Computed values

r2SCAN predicts that rhombohedral HoOF has a lattice thermal conductivity in its best direction at 300 K by the Boltzmann equation in r2SCAN of 7.50 W/(m K).
r2SCAN+rVV10 predicts that ordered Mg$_{0.75}$Cd$_{0.25}$Te [P$\bar{4}$3m] has a lattice thermal conductivity in its best direction at 300 K by the Boltzmann equation in r2SCAN of 6.62 W/(m K).
r2SCAN predicts that SrTi(BO$_3$)$_2$ [R$\bar{3}$] has a lattice thermal conductivity in its best direction at 300 K by the Boltzmann equation in r2SCAN of 6.56 W/(m K).
r2SCAN+rVV10 gives MgCd$_2$S$_3$ [Cmc2$_1$] a lattice thermal conductivity in its best direction at 300 K by the Boltzmann equation in r2SCAN of 6.94 W/(m K).
r2SCAN gives Mg$_2$SnSiP$_4$ [I$\bar{4}$] a lattice thermal conductivity in its best direction at 300 K by the Boltzmann equation in r2SCAN of 17.04 W/(m K) and a rise in the lattice thermal conductivity in r2SCAN at 300 K with one isotope of each element of 4.9 %.
r2SCAN+rVV10 predicts that CuZn2AlTe4 [I-42m] has a lattice thermal conductivity in its best direction at 300 K by the Boltzmann equation in r2SCAN of 12.61 W/(m K).
r2SCAN predicts that Ag$_2$BeSiTe$_4$ [I$\bar{4}$2m] (temperature: 300) has a lattice thermal conductivity in its best direction at 300 K by the Boltzmann equation in r2SCAN of 2.17 W/(m K), a mean lattice thermal conductivity with one isotope of each element at 300 K by the Boltzmann equation in r2SCAN of 1.94 W/(m K), a share of the heat-carrying phonons' scattering that is by four-phonon collisions at 300 K by the Boltzmann equation in r2SCAN of 17.4 %, a free path beyond which half of the heat is carried at 300 K by the Boltzmann equation in r2SCAN of 27.6 nm, a lattice thermal conductivity along a at 300 K by the Boltzmann equation in r2SCAN of 2.17 W/(m K) and a lattice thermal conductivity along b at 300 K by the Boltzmann equation in r2SCAN of 2.17 W/(m K).
r2SCAN predicts that Zn$_3$BeS$_4$ [I$\bar{4}$2m] (temperature: 300, grain: 20) has a lattice thermal conductivity in its best direction at 300 K by the Boltzmann equation in r2SCAN of 19.57 W/(m K), a mean lattice thermal conductivity with one isotope of each element at 300 K by the Boltzmann equation in r2SCAN of 20.01 W/(m K), a share of the heat-carrying phonons' scattering that is by four-phonon collisions at 300 K by the Boltzmann equation in r2SCAN of 9.7 %, a free path beyond which half of the heat is carried at 300 K by the Boltzmann equation in r2SCAN of 241.0 nm, a lattice thermal conductivity along a at 300 K by the Boltzmann equation in r2SCAN of 18.43 W/(m K) and a lattice thermal conductivity along b at 300 K by the Boltzmann equation in r2SCAN of 18.43 W/(m K).
r2SCAN predicts that Hg$_2$CdS$_3$ [Imm2] (temperature: 300) has a lattice thermal conductivity in its best direction at 300 K by the Boltzmann equation in r2SCAN of 0.88 W/(m K), a mean lattice thermal conductivity with one isotope of each element at 300 K by the Boltzmann equation in r2SCAN of 0.74 W/(m K), a share of the heat-carrying phonons' scattering that is by four-phonon collisions at 300 K by the Boltzmann equation in r2SCAN of 37.9 %, a free path beyond which half of the heat is carried at 300 K by the Boltzmann equation in r2SCAN of 6.9 nm, a lattice thermal conductivity along a at 300 K by the Boltzmann equation in r2SCAN of 0.88 W/(m K) and a lattice thermal conductivity along b at 300 K by the Boltzmann equation in r2SCAN of 0.58 W/(m K).
r2SCAN predicts that ordered Ge$_{0.5}$Si$_{0.5}$O$_2$ [I$\bar{4}$] has a lattice thermal conductivity in its best direction at 300 K by the Boltzmann equation in r2SCAN of 13.50 W/(m K).
r2SCAN gives CdZn$_4$Se$_4$S [R3m] (temperature: 300) a lattice thermal conductivity in its best direction at 300 K by the Boltzmann equation in r2SCAN of 11.56 W/(m K), a mean lattice thermal conductivity with one isotope of each element at 300 K by the Boltzmann equation in r2SCAN of 10.80 W/(m K), a share of the heat-carrying phonons' scattering that is by four-phonon collisions in r2SCAN at 300 K of 17.6 %, a free path beyond which half of the heat is carried at 300 K by the Boltzmann equation in r2SCAN of 100.5 nm, a lattice thermal conductivity along a at 300 K by the Boltzmann equation in r2SCAN of 11.56 W/(m K) and a lattice thermal conductivity along b at 300 K by the Boltzmann equation in r2SCAN of 11.56 W/(m K).
r2SCAN gives CuAlGeTe$_4$ [I$\bar{4}$] a lattice thermal conductivity in its best direction at 300 K by the Boltzmann equation in r2SCAN of 5.32 W/(m K).
r2SCAN predicts that rock-salt SrO [Fm-3m] has a lattice thermal conductivity in its best direction at 300 K by the Boltzmann equation in r2SCAN of 13.31 W/(m K).
r2SCAN predicts that CaAlO(BO$_3$) [Ccc2] has a lattice thermal conductivity in its best direction at 300 K by the Boltzmann equation in r2SCAN of 4.59 W/(m K).
r2SCAN+rVV10 gives Y$_3$ScS$_6$ [R$\bar{3}$] a lattice thermal conductivity in its best direction at 300 K by the Boltzmann equation in r2SCAN of 5.42 W/(m K).
r2SCAN predicts that CaNb$_2$O$_4$ [Pbcm] (temperature: 300) has a lattice thermal conductivity in its best direction at 300 K by the Boltzmann equation in r2SCAN of 23.70 W/(m K), a mean lattice thermal conductivity with one isotope of each element at 300 K by the Boltzmann equation in r2SCAN of 17.12 W/(m K), a share of the heat-carrying phonons' scattering that is by four-phonon collisions at 300 K by the Boltzmann equation in r2SCAN of 4.3 %, a free path beyond which half of the heat is carried at 300 K by the Boltzmann equation in r2SCAN of 42.0 nm, a lattice thermal conductivity along a at 300 K by the Boltzmann equation in r2SCAN of 21.96 W/(m K) and a lattice thermal conductivity along b at 300 K by the Boltzmann equation in r2SCAN of 23.70 W/(m K).
r2SCAN gives vacancy-ordered double perovskite rubidium hexachloroplatinate(IV) a lattice thermal conductivity in its best direction at 300 K by the Boltzmann equation in r2SCAN of 0.56 W/(m K) and a share of the lattice thermal conductivity in r2SCAN at 300 K that is left in grains of 50 nm of 85.5 %.
r2SCAN+rVV10 gives Mg$_2$HgTe$_3$ [Imm2] (temperature: 300) a lattice thermal conductivity in its best direction at 300 K by the Boltzmann equation in r2SCAN of 2.10 W/(m K), a mean lattice thermal conductivity with one isotope of each element at 300 K by the Boltzmann equation in r2SCAN of 1.67 W/(m K), a share of the heat-carrying phonons' scattering that is by four-phonon collisions at 300 K by the Boltzmann equation in r2SCAN of 28.5 %, a free path beyond which half of the heat is carried at 300 K by the Boltzmann equation in r2SCAN of 68.8 nm, a lattice thermal conductivity along a at 300 K by the Boltzmann equation in r2SCAN of 2.10 W/(m K) and a lattice thermal conductivity along b at 300 K by the Boltzmann equation in r2SCAN of 1.38 W/(m K).
r2SCAN+rVV10 gives Cu$_2$CdSiTe$_2$S$_2$ [Fmm2] a lattice thermal conductivity in its best direction at 300 K by the Boltzmann equation in r2SCAN of 2.61 W/(m K).
r2SCAN predicts that Pb$_3$O$_4$ [Pbam] has a lattice thermal conductivity in its best direction at 300 K by the Boltzmann equation in r2SCAN of 2.99 W/(m K).
r2SCAN predicts that Mg2HgCdS4 [I-42m] has a lattice thermal conductivity in its best direction at 300 K by the Boltzmann equation in r2SCAN of 4.67 W/(m K).
r2SCAN predicts that CsPN$_2$ [Cmce] (temperature: 300) has a lattice thermal conductivity in its best direction at 300 K by the Boltzmann equation in r2SCAN of 8.52 W/(m K), a mean lattice thermal conductivity with one isotope of each element at 300 K by the Boltzmann equation in r2SCAN of 5.38 W/(m K), a share of the heat-carrying phonons' scattering that is by four-phonon collisions at 300 K by the Boltzmann equation in r2SCAN of 6.7 %, a free path beyond which half of the heat is carried at 300 K by the Boltzmann equation in r2SCAN of 7.1 nm, a lattice thermal conductivity along a at 300 K by the Boltzmann equation in r2SCAN of 8.52 W/(m K) and a lattice thermal conductivity along b at 300 K by the Boltzmann equation in r2SCAN of 0.64 W/(m K).
r2SCAN gives verbeekite (PdSe$_2$) a lattice thermal conductivity in its best direction at 300 K by the Boltzmann equation in r2SCAN of 11.47 W/(m K).
r2SCAN gives chernovite (YAsO$_4$) a lattice thermal conductivity in its best direction at 300 K by the Boltzmann equation in r2SCAN of 17.96 W/(m K).